amorphous-phase InGaZnO4, O atom (bonded to 2 Ga and 1 Zn; 3.48 Å from the defect) at an O vacancy (charge +2; the missing O was bonded to 2 In, 1 Ga and 1 Zn; nearest metals Zn at 2.5 Å, In at 2.5 Å, Ga at 2.7 Å, In at 2.8 Å and Zn at 3.1 Å); r²SCAN (remark: such values missed their lab check; a learned potential made the glass); ¹⁷O quadrupolar coupling constant C_Q 5.49 MHz; electric field gradient asymmetry parameter 0.56